{"formula": "paramontroseite VO2", "sg": "Pnma", "case": "Na substituting for V, 1 in 8", "xc": "PBEsol", "substitution energy E_sub [eV]": 2.13}